r²SCAN run on tetragonal InGa5 [P4/mmm] finished: real part of the dielectric function at 633 nm = -58, ε″(633 nm) = 18
r²SCAN run on cubic Re3As7 [Im-3m] finished: real part of the dielectric function at 633 nm = 32, ε″(633 nm) = 14
r²SCAN run on orthorhombic Ca2IrPdSn4 [Amm2] finished: real part of the dielectric function at 633 nm = 0.90, ε″(633 nm) = 16
r²SCAN run on tetragonal Fe2Rh4GaAl [P4/mmm] finished: real part of the dielectric function at 633 nm = 13, ε″(633 nm) = 24